When gaseous SiF2(NiPr2)⁻ (singlet, anion of: (diisopropylamido)difluorosilicon) is calculated with ωB97X-D3(BJ), the Si Hirshfeld charge is -0.01 e, the q_Hirshfeld per F atom is -0.30 e and the Hirshfeld charge on the diisopropylamido ligand is -0.40 e.
When an O atom (bonded to 2 Ga and 1 Zn; 3.88 Å from the defect) at interstitial H (charge -1; as a hydroxyl; nearest metals Zn at 2.5 Å, Ga at 2.5 Å, In at 2.7 Å, Ga at 2.8 Å and Ga at 2.8 Å) in a-InGaZnO (In:Ga:Zn = 2:2:1) is calculated with r²SCAN (remark: not checked against measurements; a learned potential made the glass; metals trap two of the electrons, and in HSE06 such forms are almost never as stable as charge +1; without the cell's charged background, about 0.2 eV higher per unit of positive charge; with the core hole its sign may differ), the O 1s XPS binding energy shift (initial-state approximation) referenced to the mean of all O sites in the defect-free film is -0.01 eV and the initial-state O 1s core-level shift (CLS) from the same atom's binding energy in the pristine structure is 0.02 eV.
When an O atom (bonded to 2 Ga; 3.18 Å from the defect) at an O vacancy holding two H (charge 0; as two H on metals; the missing O was bonded to 3 Ga; nearest metals Ga at 1.6 Å, Ga at 2.0 Å, Ga at 2.1 Å, Ga at 3.5 Å and Ga at 3.5 Å) in amorphous Ga-Zn oxide (Ga:Zn = 5:1) is calculated with HSE06 on r2SCAN geometries (remark: such values missed their lab check; a learned potential made the glass; the sign means little, as η is near 1), the ¹⁷O C_Q is -5.12 MHz.
When the gas-phase reaction Si(CH3)2(N(CH3)2)2 + Si(NH2)(OSiH3)3 → Si(CH3)2(N(CH3)2)(NHSi(OSiH3)3) + HN(CH3)2 (second reactant: a molecular model of an amino group on oxide; surface modeled: silicon oxynitride) is calculated with transition-state theory with Eckart tunneling on PBE0-D3(BJ)//ωB97X-D3(BJ) (remark: not checked against measurements), the log10 k at 100 °C (high-pressure limit, k in cm³ molecule⁻¹ s⁻¹) is -32.7, the log10 k at 200 °C (high-pressure limit, k in cm³ molecule⁻¹ s⁻¹) is -29.7, the log10 k at 300 °C (high-pressure limit, k in cm³ molecule⁻¹ s⁻¹) is -27.7 and the log10 k at 400 °C (high-pressure limit, k in cm³ molecule⁻¹ s⁻¹) is -26.2.
We ran CCSD(T)//ωB97X-D3(BJ) on the GaHCl + F channel of gas-phase GaHFCl dissociation (remark: not checked against measurements) and found that its bond dissociation energy at 0 K is 5.53 eV.
We ran scalar-relativistic r2SCAN on the isolated neutral Sr–Rh diatomic system (lowest-energy electronic solution found, vs. two non-interacting atoms) (remark: not checked against measurements) and found that its interatomic potential energy U(r) at r = 2.2 Å is -2.133 eV.
We ran r²SCAN on an O atom (neighbours Zn at 1.90 Å (which has 4 O), In at 2.07 Å (4 O), In at 2.08 Å (5 O); 2.93 Å from the defect) at interstitial H (charge -1; as H on metal; nearest metals In at 1.8 Å, Ga at 3.0 Å, Ga at 3.0 Å, In at 3.0 Å and Zn at 3.1 Å) in a-InGaZnO4 at a low density of 4.75 g/cm³ (remark: not checked against measurements; a learned potential made the glass; usually not the lowest form at this charge; without the cell's charged background, about 0.2 eV higher per unit of positive charge; with the core hole its sign may differ) and found that its O 1s XPS binding energy shift (initial-state approximation) referenced to the mean of all O sites in the defect-free film is -0.47 eV and its initial-state O 1s core-level shift (CLS) from the same atom's binding energy in the pristine structure is -0.69 eV.
We ran HSE on the tetragonal P42/nmc phase of Hf0.75Zr0.25O2 with 1.56% of the O sublattice left vacant without charge compensation (unstressed, disorder represented by a single Hf24Zr8O63 quasirandom cell) (remark: not checked against measurements) and found that its orientationally averaged ε∞ is 4.69.
We ran r²SCAN on the Σ9 (221)[1-10] STGB in fcc Ir (remark: not checked against measurements) and found that its work of separation, W_sep is 4.45 J/m^2.
We ran HSE06 on r2SCAN geometries on an In atom (bonded to 6 O at 2.15 to 2.22 Å) in a-InGaZnO (In:Ga:Zn = 10:1:1) (defect-free, melt-quenched sample 1) (remark: such values missed their lab check, which had only other elements; a learned potential made the glass) and found that its ¹¹⁵In C_Q is -37 MHz.
When the reaction Si-H + NH3 → Si-NH2 + H2 of one molecule with one Si-H bond in amorphous SiCN:H with a hydrogen content of 21 at.% (simulation cell Si46N32C26H28) (at one 1.49 Å bond picked for a low product, with the attacked Si bonded to 1 H, 2 N and 1 C, and the leaving H to 1 Si) is calculated with PBE0-D3(BJ) on r2SCAN+rVV10 geometries (remark: barely checked against measurements; the glass is a bond-switching model; this glass's gap and easiest reactions may be those of defects; probably about 0.2 eV too low, to judge by coupled cluster on molecules), the transition-state energy relative to the gas-phase molecule and pristine glass is 0.90 eV and the activation energy relative to the molecule's lowest-energy state next to the bond is 1.33 eV.
We ran r2SCAN+rVV10 on the band of the Si-H stretch of SiH bonded to three C (4 modes per cell) at the reacting site after the step Si-H* + MoO2Cl2 → Si-MoO2Cl* + HCl on hydrogen-terminated Si-face 4H-SiC(0001) surface (one H on each surface Si) (1.0 nm² supercell) (remark: the product may have lower forms) and found that its harmonic frequency ω of the band's lowest-frequency mode is 2214 1/cm, its ω_harm (highest mode of the band) is 2225 1/cm, its harmonic IR band position for out-of-plane polarization is 2222 1/cm and its harmonic vibrational wavenumber for polarisation in the surface plane is 2216 1/cm.
We ran r²SCAN on interstitial C at the coincidence interface of tetragonal WSi2(110) with Si-terminated 3C-SiC(111) (one solute atom per 0.71 nm², matched at 4:9 surface cells, rotated by 0.2°, SiC strained by -1.7% and -2.5%) (remark: this method missed its lab check; an idealized interface, with no sites tried inside the SiC) and found that its Rice-Wang embrittlement energy per solute atom, signed negative for embrittlers and positive for cohesion enhancers, solute ending up on the WSi2 fracture surface is 0.01 eV and its areal change in work of separation caused by the solute (negative if embrittling), solute on the WSi2 fracture surface is 0.00 J/m^2.
We ran scalar-relativistic r2SCAN on an isolated pair of neutral In and La atoms (lowest electronic state found) and found that its energy separation of the two lowest-lying electronic configurations found at an internuclear distance of 1.2 Å is 0.86 eV, its energy separation of the two lowest-lying electronic configurations found at an internuclear distance of 1.3 Å is 0.49 eV, its energy separation of the two lowest-lying electronic configurations found at an internuclear distance of 1.4 Å is 0.25 eV, its energy separation of the two lowest-lying electronic configurations found at an internuclear distance of 1.5 Å is 0.24 eV, its energy separation of the two lowest-lying electronic configurations found at an internuclear distance of 1.6 Å is 0.40 eV and its energy separation of the two lowest-lying electronic configurations found at an internuclear distance of 1.8 Å is 0.52 eV.
When an O atom (bonded to 1 Ga and 3 Zn; 2.68 Å from the defect) at an O vacancy holding one H (charge -1; as H on metal; the missing O was bonded to 3 Ga; nearest metals Ga at 1.8 Å, Ga at 1.9 Å, Ga at 2.3 Å, Zn at 3.1 Å and Zn at 3.2 Å) in amorphous gallium-zinc oxide (1:1 Ga:Zn) is calculated with r²SCAN (remark: such values missed their lab check; a learned potential made the glass; metals trap two of the electrons, and in HSE06 such forms are almost never as stable as charge +1), the ¹⁷O C_Q is 2.49 MHz and the asymmetry ηQ of the quadrupole coupling tensor is 0.69.
When L11 PtCu ((10-11) single crystal, in-plane transport perpendicular to [-12-10], fully diffuse surface scattering (p = 0)) is calculated with r2SCAN + a Boltzmann size-effect model (remark: not checked against measurements; its bulk resistivity comes from a calculation that missed its lab check), the resistivity of a 5 nm wide square wire at 295 K is 38.3 μΩ·cm, the resistivity of a 10 nm wide square wire at 295 K is 21.3 μΩ·cm and the resistivity of a 20 nm wide square wire at 295 K is 12.8 μΩ·cm.